Computed values

## Sc2TiO5 (Cmc21), electrons
r2SCAN+SOC results
(S²σ/τ)_max at T = 300 K: 16 ×10¹⁰ W/(m K² s)
(S²σ/τ)_max at T = 600 K: 26 ×10¹⁰ W/(m K² s)
(S²σ/τ)_max at T = 900 K: 29 ×10¹⁰ W/(m K² s)

## strontium thiogallate (Cccm, #66), holes
r2SCAN+SOC results
(S²σ/τ)_max at T = 300 K: 19 ×10¹⁰ W/(m K² s)
(S²σ/τ)_max at T = 600 K: 36 ×10¹⁰ W/(m K² s)
(S²σ/τ)_max at T = 900 K: 49 ×10¹⁰ W/(m K² s)

## iridium(III) sulfide (Pbcn, #60), holes
r2SCAN+SOC results
remark: The undoped crystal's own electrons and holes change the coefficient by 10 μV/K or more up to 10¹⁸ per cm³ at 900 K, and the second set's often at heavier doping and lower temperature too. Those values hang on the gap, and on giving electrons and holes the same relaxation time. r2SCAN usually makes a gap too narrow. HSE06 gives these bands a gap of 1.70 eV
(S²σ/τ)_max at T = 300 K: 10 ×10¹⁰ W/(m K² s)
(S²σ/τ)_max at T = 600 K: 25 ×10¹⁰ W/(m K² s)
(S²σ/τ)_max at T = 900 K: 37 ×10¹⁰ W/(m K² s)

## rock-salt barium selenide, electrons
HSE06+SOC results
(S²σ/τ)_max at T = 300 K: 10 ×10¹⁰ W/(m K² s)
(S²σ/τ)_max at T = 600 K: 29 ×10¹⁰ W/(m K² s)
(S²σ/τ)_max at T = 900 K: 52 ×10¹⁰ W/(m K² s)

## Y2ZrO5 (Pnma, #62), electrons
r2SCAN+SOC results
(S²σ/τ)_max at T = 300 K: 3.7 ×10¹⁰ W/(m K² s)
(S²σ/τ)_max at T = 600 K: 11 ×10¹⁰ W/(m K² s)
(S²σ/τ)_max at T = 900 K: 19 ×10¹⁰ W/(m K² s)

## PtIn8O8 (Fm-3m, #225), holes
r2SCAN+SOC results
remark: The undoped crystal's own electrons and holes change the coefficient by 10 μV/K or more up to 10¹⁸ per cm³ at 900 K, and the second set's often at heavier doping and lower temperature too. Those values hang on the gap, and on giving electrons and holes the same relaxation time. r2SCAN usually makes a gap too narrow. HSE06 gives these bands a gap of 1.66 eV
(S²σ/τ)_max at T = 300 K: 16 ×10¹⁰ W/(m K² s)
(S²σ/τ)_max at T = 600 K: 19 ×10¹⁰ W/(m K² s)
(S²σ/τ)_max at T = 900 K: 19 ×10¹⁰ W/(m K² s)

## Al4SbAs3 (P-43m, #215), holes
HSE06+SOC results
(S²σ/τ)_max at T = 300 K: 7.1 ×10¹⁰ W/(m K² s)
(S²σ/τ)_max at T = 600 K: 28 ×10¹⁰ W/(m K² s)
(S²σ/τ)_max at T = 900 K: 58 ×10¹⁰ W/(m K² s)

## gallium arsenide (P4_2/mnm, #136), holes
HSE06+SOC results
(S²σ/τ)_max at T = 300 K: 4.4 ×10¹⁰ W/(m K² s)
(S²σ/τ)_max at T = 600 K: 17 ×10¹⁰ W/(m K² s)
(S²σ/τ)_max at T = 900 K: 38 ×10¹⁰ W/(m K² s)

## lithium uranate (Pnma, #62), holes
r2SCAN+SOC results
(S²σ/τ)_max at T = 300 K: 11 ×10¹⁰ W/(m K² s)
(S²σ/τ)_max at T = 600 K: 17 ×10¹⁰ W/(m K² s)
(S²σ/τ)_max at T = 900 K: 17 ×10¹⁰ W/(m K² s)

## Ca3AsP (P21/c), holes
HSE06+SOC results
(S²σ/τ)_max at T = 300 K: 7.2 ×10¹⁰ W/(m K² s)
(S²σ/τ)_max at T = 600 K: 23 ×10¹⁰ W/(m K² s)
(S²σ/τ)_max at T = 900 K: 36 ×10¹⁰ W/(m K² s)

## Na2Mg2FeH8 (Pbam, #55), holes
HSE06+SOC results
remark: The holes are so heavy that they may hop rather than move in bands, which the calculation assumes
(S²σ/τ)_max at T = 300 K: 5.5 ×10¹⁰ W/(m K² s)
(S²σ/τ)_max at T = 600 K: 6.4 ×10¹⁰ W/(m K² s)
(S²σ/τ)_max at T = 900 K: 7.0 ×10¹⁰ W/(m K² s)

## BaSrZrSnO6 (F-43m, #216), holes
HSE06+SOC results
(S²σ/τ)_max at T = 300 K: 33 ×10¹⁰ W/(m K² s)
(S²σ/τ)_max at T = 600 K: 62 ×10¹⁰ W/(m K² s)
(S²σ/τ)_max at T = 900 K: 76 ×10¹⁰ W/(m K² s)

## TiGeO3 (I4/m, #87), electrons
r2SCAN+U+SOC results
(S²σ/τ)_max at T = 300 K: 5.6 ×10¹⁰ W/(m K² s)
(S²σ/τ)_max at T = 600 K: 12 ×10¹⁰ W/(m K² s)
(S²σ/τ)_max at T = 900 K: 16 ×10¹⁰ W/(m K² s)

## CaMgZnF6 (P-31c), holes
HSE06+SOC results
remark: The holes are so heavy that they may hop rather than move in bands, which the calculation assumes
(S²σ/τ)_max at T = 300 K: 7.9 ×10¹⁰ W/(m K² s)
(S²σ/τ)_max at T = 600 K: 6.8 ×10¹⁰ W/(m K² s)
(S²σ/τ)_max at T = 900 K: 5.5 ×10¹⁰ W/(m K² s)

## Yb4Mg4Fe3H22 (P-43m, #215), electrons
HSE06+SOC results
(S²σ/τ)_max at T = 300 K: 13 ×10¹⁰ W/(m K² s)
(S²σ/τ)_max at T = 600 K: 39 ×10¹⁰ W/(m K² s)
(S²σ/τ)_max at T = 900 K: 64 ×10¹⁰ W/(m K² s)

## Cu2Ga2TeSe3 (C2, #5), holes
HSE06+SOC results
(S²σ/τ)_max at T = 300 K: 7.2 ×10¹⁰ W/(m K² s)
(S²σ/τ)_max at T = 600 K: 27 ×10¹⁰ W/(m K² s)
(S²σ/τ)_max at T = 900 K: 52 ×10¹⁰ W/(m K² s)

## antimony selenide (Fdd2, #43), electrons
HSE06+SOC results
largest ratio of power factor to scattering time at 300 K with a thermopower of at least 100 μV/K in magnitude: 3.3 ×10¹⁰ W/(m K² s)
largest ratio of power factor to scattering time at 600 K with a thermopower of at least 100 μV/K in magnitude: 32 ×10¹⁰ W/(m K² s)

## InAlO3 (R-3), electrons
r2SCAN+SOC results
(S²σ/τ)_max at T = 300 K: 2.3 ×10¹⁰ W/(m K² s)
(S²σ/τ)_max at T = 600 K: 6.3 ×10¹⁰ W/(m K² s)
(S²σ/τ)_max at T = 900 K: 11 ×10¹⁰ W/(m K² s)

## NaAu(IO3)4 (P1, #1), electrons
HSE06+SOC results
(S²σ/τ)_max at T = 300 K: 12 ×10¹⁰ W/(m K² s)
(S²σ/τ)_max at T = 600 K: 14 ×10¹⁰ W/(m K² s)
(S²σ/τ)_max at T = 900 K: 12 ×10¹⁰ W/(m K² s)

## YScO2Te (P2_1/m, #11), holes
r2SCAN+SOC results
(S²σ/τ)_max at T = 300 K: 9.5 ×10¹⁰ W/(m K² s)
(S²σ/τ)_max at T = 600 K: 23 ×10¹⁰ W/(m K² s)
(S²σ/τ)_max at T = 900 K: 33 ×10¹⁰ W/(m K² s)

## zinc-blende BeSe (F-43m), electrons
HSE06+SOC results
(S²σ/τ)_max at T = 300 K: 8.7 ×10¹⁰ W/(m K² s)
(S²σ/τ)_max at T = 600 K: 24 ×10¹⁰ W/(m K² s)
(S²σ/τ)_max at T = 900 K: 43 ×10¹⁰ W/(m K² s)

## CuGeAsS (R3m, #160), electrons
HSE06+SOC results
largest ratio of power factor to scattering time at 300 K with a thermopower of at least 100 μV/K in magnitude: 9.3 ×10¹⁰ W/(m K² s)

## Cu2ScInO4 (P-3m1, #164), holes
HSE06+SOC results
(S²σ/τ)_max at T = 300 K: 37 ×10¹⁰ W/(m K² s)
(S²σ/τ)_max at T = 600 K: 69 ×10¹⁰ W/(m K² s)
(S²σ/τ)_max at T = 900 K: 91 ×10¹⁰ W/(m K² s)

## BaGaSbO5 (C2/c, #15), electrons
HSE06+SOC results
(S²σ/τ)_max at T = 300 K: 2.4 ×10¹⁰ W/(m K² s)
(S²σ/τ)_max at T = 600 K: 6.6 ×10¹⁰ W/(m K² s)
(S²σ/τ)_max at T = 900 K: 12 ×10¹⁰ W/(m K² s)